Computed values

Compound; Case; Theory; Remark; Binding energy of the Al 2p3/2 photoemission line (zero at the Fermi level, calibrated using one measured line) [eV]; Al 2p3/2 core-level shift with respect to the substrate line [eV]
bare Al(111) slab; "surface Al atom (bonded to H and 9 Al; level with the adsorbate-free surface's top heavy atom; one of 2 alike) beside the adsorbed product of the step H2 → H* + H* (H2 dissociates at a bond to H), surface concentration Γ = 0.91 nm⁻²"; RPBE ΔSCF on r²SCAN+rVV10 geometries; "its lab check passed, but had no case like this; the product may have lower forms"; 72.78; 0.14